Mo1 S3 Se1 W1 (space group P2/m) | rVV10 | cell volume per atom: 19 Å³/atom
Ag4 Al3 La2 Zn1 (space group C222) | DFT-r2SCAN | density of states within about 0.4 eV of the Fermi energy: 0.628 states/eV per atom
Co3 Ni1 O8 (space group R3̄m), free-standing 2D crystal, 2L | DFT-HSE06 (remark: doubtful) | calculated band-gap energy: 2.5 eV
Mo1 S2 Te2 Zr1 (space group Cm) | HISS | density of states within about 0.2 eV of the Fermi energy: 0.280 states/eV per atom